Computed values

## 3C-carborundum, substitutional Cd impurity at the Si site
r2SCAN meta-GGA results
remark: this charge state isn't settled
closest cadmium–carbon distance, charge state +1: 2.18 angstrom
displacement of Cd from the lattice site in charge state +1: 0.01 angstrom